Calculated properties

Calculations on Au3In2 [Fddd] with PET-MAD-S 1.6 (machine-learned potential) yield a formation energy of -0.13 eV per atom.
With r²SCAN+D3(BJ), we obtain for Mo3PtS7Te [Pm] a volume of 19.8 Å³ per atom.
Calculations on NpSi3 [P4/mmm] (+0.8% biaxial strain in the (001) plane) with GGA-PBEsol yield a strain normal to the (001) plane of -0.333 %.
With r²SCAN, we obtain for TaWMo4RhIr [Pmm2] a formation energy of -0.10 eV per atom.
With PET-OMat-S (machine-learned potential), we obtain for TiTa4Fe5 [P4/mmm] (+2.4% biaxial strain in the (001) plane, other dimensions held) an energy relative to the unstrained cell of 21.10 meV/atom and a mean in-plane stress, positive in tension of 9.691 GPa.
Calculations on RuNi3Cu3 [I4mm] with r²SCAN yield a density of states within about 0.2 eV of the Fermi level of 0.843 states/eV per atom, a spin polarisation near the Fermi level of -37.57 % and a largest spin moment on one atom of 0.760 μB.
With mBEEF, we obtain for In3NSb2 [Cm] (remark: doubtful: the cells may differ in a second way, such as a distortion that only some of them made, so their differences needn't come from the stated change) a density of states within about 0.2 eV of the Fermi level of 0.354 states/eV per atom.
With HSE, we obtain for Nb4Zn3 [P6/mmm] (remark: doubtful) a density of states within about 0.2 eV of the Fermi level of 0.337 states/eV per atom.